compound & space group & case & functional & remark & result \\
\hline
iridium (Ir) & Fm3̄m, cubic & freestanding 0.81-nm-diameter nanowire oriented along the [111] direction, 24 atoms per repeat & DFT-r2SCAN & - & proportion of bulk bonds up to 3.27 Å long missing from the unrelaxed as-cut structure 33 %; fraction of undercoordinated atoms in the ideal bulk-cut structure 92 % \\
Mo & Im-3m & interstitial Mo, Mo-Mo dumbbell on Mo's site, oriented about ⟨22-1⟩ & RPBE + dilute-defect thermodynamics with r2SCAN vibrations & not checked against measurements & lg c_d at thermal equilibrium, 400 °C, c_d per lattice site -48.3 \\
a-Al₂O₃ with an OH site density of 7.2 sites/nm² & - & reaction Mo(CO)6 → Mo(CO)5* + CO at a full inhibitor layer of ethanethiol (bound by EtSH + OH* → C2H5S* + H2O; 4.5 per nm²), 1.11 nm² cell & r2SCAN+rVV10 & not checked against measurements; from a constrained structure, not a true saddle; one patch of a glass that a learned potential made; the slab has a lower form & transition-state energy relative to the separated reactants 2.37 eV; transition-state energy relative to the adsorbed state 2.85 eV \\
intralayer Ni interstitial in free-standing monolayer 2H-MoTe₂ & - & - & DFT-HSE06 & a charge is only barely stable; such values missed their lab check & E(0/+) - E_VBM 0.02 eV; E_CBM - E(0/+) 1.55 eV; (+1/0) transition level referenced to vacuum -5.20 eV \\
the gas-phase dissociative electron attachment e⁻ + InHCl2 → InHCl + Cl⁻ & - & - & CCSD(T)//ωB97X-D3(BJ) & not checked against measurements & 0 K thermochemical threshold energy 0.40 eV \\
polar orthorhombic (Pca21) HfO2 with Gd on 3.12% of the cation sites, Sc on 3.12% of the cation sites and compensating vacancies on 1.56% of the O sites & - & stress-free, one quasi-random Hf30GdScO63 cell & r2SCAN+rVV10 & not checked against measurements & ⟨ε_∞⟩ 4.68 \\
the reaction Ir(acac)(CO)* → Ir(CO)* + acac* on Si-terminated IrSi(011) (axes b < a < c) & - & acac: acetylacetonate & optB88-vdW//rev-vdW-DF2 & this method puts whole depositions too far uphill & energy change of the surface reaction, each species adsorbed on its own 0.17 eV \\
β-phase Si₃N₄(0001) covered by 6.0 OH and 6.0 NH per nm² & - & reaction O-H* + HfCp2Cl2 → O-Hf(C5H5)2Cl* + HCl (HfCp2Cl2 = dichlorobis(cyclopentadienyl)hafnium), 1.50 nm² cell, gas at 10 Pa & transition-state theory on optB88-vdW//r2SCAN+rVV10 & r2SCAN+rVV10 missed its lab check on sticking probabilities; the saddle may be that of another motion; the slab has a lower form & base-10 logarithm of the per-site net rate in s⁻¹ at 150 °C, assuming no competing reactions -0.1; base-10 logarithm of the per-site net rate in s⁻¹ at 250 °C, assuming no competing reactions -0.3; base-10 logarithm of the per-site net rate in s⁻¹ at 350 °C, assuming no competing reactions -0.4; base-10 logarithm of the per-site net rate in s⁻¹ at 450 °C, assuming no competing reactions -0.4 \\
tetragonal (P42/nmc) HfO2 with N on 3.12% of the anion sites and compensating vacancies on 1.56% of the O sites & - & clamped to the polar phase's (111) plane at -2% biaxial strain, in its own lowest orientation, Hf32O61N2 cell & DFT-PBEsol & not checked against measurements; the tetragonal cell is distorted, and is tetragonal only on average & computed bandgap (counting any defect levels) 3.8 eV \\
dissociation of adsorbed SiH₂OH into adsorbed SiHOH and H on Ru(101̄1) & - & - & RPBE//rev-vdW-DF2 & the barrier may be far too high, as the path may not begin at the reactant's lowest pose & reaction barrier measured from the adsorbed reactant 0.61 eV \\
Pt(111) at a terrace loading of 3.7 Cl/nm² & - & etch step *PtCl3 + *Cl → PtCl4(g) (the Pt is an adatom, and takes Cl from the terrace), 1.07 nm² cell & rev-vdW-DF2//r2SCAN+rVV10 & not checked against measurements; a higher saddle may lie on the way; its electronic state is in doubt; the open-shell product is less sure & overall activation energy with desorption included, taken as the largest climb from any state to a later one 4.08 eV \\
amorphous phase of In-Ga-Zn-O with 3:1:2 cation stoichiometry & - & O atom (neighbours Ga at 1.85 Å (which has 4 O), In at 2.08 Å (5 O), In at 2.10 Å (6 O); 2.51 Å from the defect) at interstitial H (charge -1; as H on metal; nearest metals In at 1.8 Å, In at 2.1 Å, Zn at 2.6 Å, Ga at 3.1 Å and In at 3.2 Å) & DFT-r2SCAN & such values missed their lab check; a learned potential made the glass; usually not the lowest form at this charge & ¹⁷O quadrupolar coupling constant C_Q 5.06 MHz; electric field gradient asymmetry parameter 0.21 \\